Simulation summary

DFT (LDA) run on SrGaSn (space group P-6m2) finished: bulk modulus B_0 = 47 GPa
DFT (r2SCAN) run on Ti6In2N (space group No. 139) finished: E_f = -0.63 eV atom⁻¹
DFT (r2SCAN) run on SiOS (space group I-43m) finished: magnetization M = 0.00 μB/atom
DFT (r2SCAN) run on SmNi2B2C (space group I4/mmm) finished: E_f = -0.53 eV atom⁻¹
DFT-PBEsol run on TaIr (space group No. 123) finished: calculated bandgap energy = 0.00 eV
DFT (r2SCAN) run on HfTi2N (space group No. 65) finished: theoretical density = 8.07 g/cm^3, ΔE vs. competing phases = -24 meV per atom, cohesion energy = 6.25 eV atom⁻¹, electronic DOS g(E_F) = 0.39 per eV per atom
DFT (r2SCAN) run on InGaTeO6 (101) surface (space group No. 102) finished: specific surface energy = 1.28 J m-2
r2SCAN+rVV10, without spin-orbit coupling, averaged at 300 K, over all directions run on ZrSeS (space group No. 156) finished: direction-averaged hole mass = 0.58 m0